compound; symmetry; method; result
MgCo6As3P; P-6m2, No. 187; r2SCAN meta-GGA; "magnitude of the As quadrupole coupling constant 57.1 MHz; max. NQR freq. (As) 31.7 MHz; electric field gradient (EFG) Vzz at phosphorus nuclei -0.91 ×10²¹ V/m²; asymmetry parameter of the electric field gradient at P 0.18"
La2Pt4GeSb3; P-4m2, No. 115; r2SCAN meta-GGA; absorptive part ε2 of the interband dielectric function averaged from 800 to 2500 nm 24
Zr5Co2Cu; I4/mcm, No. 140; r2SCAN meta-GGA; cell volume per atom 18.3 Å3/atom
Hf3NiIr2Ga2Al; Amm2, No. 38; r2SCAN meta-GGA; "magnitude of the Ga quadrupole coupling constant 18.3 MHz; max. NQR freq. (Ga) 9.77 MHz; electric field gradient (EFG) Vzz at aluminum nuclei 1.23 ×10²¹ V/m²; asymmetry parameter of the electric field gradient at Al 0.75; magnitude of the Al quadrupole coupling constant 4.35 MHz; max. NQR freq. (Al) 1.20 MHz"